Simulation summary

PtTa$_{2}$ (No. 140) was studied in r²SCAN+rVV10, where its density of states within about 0.2 eV of the Fermi level equals 0.628 states/eV per atom.
GaPtNb$_{6}$ (No. 200) (with the lattice vectors of Mo$_{6}$PtGa) was studied in PBEsol, where its density of states within about 0.2 eV of the Fermi level equals 1.373 states/eV per atom.
Within SCAN, 1T-VSe2 (P-3m1) (+1.6% biaxial strain in the (0001) plane, other dimensions held) is found to have a density of states within about 0.2 eV of the Fermi level of 0.536 states/eV per atom, a mean Fermi velocity of 1.855 10⁵ m/s, a spin polarisation near the Fermi level of 84.59 % and a largest spin moment on one atom of 1.381 μB.
Ag$_{5}$Pt (No. 189) was studied in WC, where its density of states within about 0.2 eV of the Fermi level equals 0.322 states/eV per atom.
AlCu$_{2}$ (No. 164) was studied in r²SCAN+SOC, where its density of states within about 0.2 eV of the Fermi level equals 0.213 states/eV per atom.
Within WC, ZrCu3 (P63/mmc) is found to have a density of states within about 0.2 eV of the Fermi level of 0.742 states/eV per atom.
W$_{5}$Ta$_{3}$ (No. 25) was studied in PBEsol, where its density of states within about 0.2 eV of the Fermi level equals 0.782 states/eV per atom, its shear modulus (Hill average) equals 95.19 GPa, its Young's modulus (Hill average) equals 255.9 GPa, its Poisson's ratio (Hill average) equals 0.344, its longitudinal speed of sound in a polycrystal equals 4.682 km/s and its transverse speed of sound in a polycrystal equals 2.283 km/s.
ZrTiAl6 (P-6m2) was studied in PBEsol, where its density of states within about 0.2 eV of the Fermi level equals 0.601 states/eV per atom, its shear modulus (Hill average) equals 60.89 GPa, its Young's modulus (Hill average) equals 153.6 GPa, its elastic constant C11 equals 194.6 GPa, its elastic constant C12 equals 66.02 GPa and its elastic constant C13 equals 73.89 GPa.
Zn$_{2}$CuNb (No. 123) was studied in vdW-DF-C09, where its density of states within about 0.2 eV of the Fermi level equals 0.381 states/eV per atom and its mean Fermi velocity equals 6.575 10⁵ m/s.
CaLaSi$_{4}$ (No. 119) (with the lattice vectors of SrCaSi$_{4}$) was studied in r2SCAN, where its density of states within about 0.2 eV of the Fermi level equals 0.348 states/eV per atom, its Drude plasma energy (mean over directions) equals 4.157 eV, its Drude plasma energy (in the basal plane) equals 4.667 eV, its Drude plasma energy (along c) equals 2.881 eV, its resistivity times mean free path, ρλ (mean over directions) equals 19.45 10⁻¹⁶ Ω m² and its resistivity times mean free path, ρλ (in the basal plane) equals 16.94 10⁻¹⁶ Ω m².
Zn$_{2}$Au$_{3}$Ta (No. 123) (with the lattice vectors of TaCu$_{3}$Zn$_{2}$) was studied in HSE06, where its density of states within about 0.2 eV of the Fermi level equals 0.266 states/eV per atom.
Within SOGGA, AuZr$_{2}$C (No. 166) is found to have a density of states within about 0.2 eV of the Fermi level of 0.875 states/eV per atom and a mean Fermi velocity of 2.858 10⁵ m/s.
Within TM, Ca2Cu (I4/mmm) (remark: doubtful) is found to have a density of states within about 0.2 eV of the Fermi level of 0.886 states/eV per atom.
Al$_{2}$Ga$_{2}$N$_{3}$As (No. 156) ((0001) in-plane biaxial strain of +1%) was studied in rMS-RPBEl, where its density of states within about 0.2 eV of the Fermi level equals 0.129 states/eV per atom, its energy relative to the unstrained cell equals 2.302 meV/atom and its mean in-plane stress, positive in tension equals 2.551 GPa.
AlB2-type ZrB2 (P6/mmm) (+4.5% shear strain between [11-20] and [1-100]) was studied in SOGGA, where its density of states within about 0.2 eV of the Fermi level equals 0.101 states/eV per atom, its energy relative to the unstrained cell equals 17.44 meV/atom and its shear stress equals 12.25 GPa.
Within AM05+SOC, Ni$_{3}$Ti$_{2}$ (No. 12) is found to have a density of states within about 0.2 eV of the Fermi level of 0.963 states/eV per atom.
GaPd$_{2}$Ba (No. 166) was studied in optB88-vdW, where its density of states within about 0.2 eV of the Fermi level equals 0.480 states/eV per atom and its mean Fermi velocity equals 5.130 10⁵ m/s.
Within revTPSS, layered MoLiO$_{2}$ (No. 166) is found to have a density of states within about 0.2 eV of the Fermi level of 0.248 states/eV per atom and a mean Fermi velocity of 6.441 10⁵ m/s.
Within r2SCAN, Zr2Co2NiIr (C2/m) is found to have a density of states within about 0.2 eV of the Fermi level of 1.160 states/eV per atom.
Within OFR2, TaNi5 (Cmmm) is found to have a density of states within about 0.2 eV of the Fermi level of 0.828 states/eV per atom.
Within PBEsol, AlGa$_{3}$N$_{2}$As$_{2}$ (No. 8) is found to have a density of states within about 0.2 eV of the Fermi level of 0.134 states/eV per atom.
PdNiCuIn (I-4m2) was studied in TPSS, where its density of states within about 0.2 eV of the Fermi level equals 0.329 states/eV per atom and its mean Fermi velocity equals 7.805 10⁵ m/s.
Within HSE06, BaIn2 (Fd-3m) is found to have a density of states within about 0.2 eV of the Fermi level of 0.476 states/eV per atom.
Within HSE06, AlLa$_{3}$ (No. 221) is found to have a density of states within about 0.2 eV of the Fermi level of 1.040 states/eV per atom and a mean Fermi velocity of 4.251 10⁵ m/s.
Within r2SCAN, Mg2SbH (P4/nmm) is found to have a density of states within about 0.2 eV of the Fermi level of 0.041 states/eV per atom.
3R-NbS2 (R3m) was studied in GAM, where its density of states within about 0.2 eV of the Fermi level equals 0.969 states/eV per atom and its mean Fermi velocity equals 2.082 10⁵ m/s.
Within HSE12s, Y$_{2}$TeSe (No. 160) (+1.5% uniaxial strain parallel to [11$\bar{2}$0]) is found to have a density of states within about 0.2 eV of the Fermi level of 0.110 states/eV per atom, an energy relative to the unstrained cell of 1.641 meV/atom and a uniaxial stress, positive in tension of 1.325 GPa.
Within HSE06, Ag$_{8}$Cr (No. 139) is found to have a density of states within about 0.2 eV of the Fermi level of 0.236 states/eV per atom, a spin polarisation near the Fermi level of -10.94 % and a largest spin moment on one atom of 4.281 μB.
Sn$_{3}$Ge$_{2}$C (No. 119) was studied in HSE12s, where its density of states within about 0.2 eV of the Fermi level equals 0.053 states/eV per atom.
In$_{2}$AgNiPd (No. 156) (4 GPa) was studied in LDA, where its density of states within about 0.2 eV of the Fermi level equals 0.500 states/eV per atom.
Ru$_{7}$Nb (No. 187) was studied in r²SCAN+D3(BJ), where its density of states within about 0.2 eV of the Fermi level equals 0.828 states/eV per atom.
TiZrTe$_{4}$ (No. 10) (-1% uniaxial strain parallel to [001]) was studied in r²SCAN+D3(BJ) (remark: doubtful), where its density of states within about 0.2 eV of the Fermi level equals 0.301 states/eV per atom.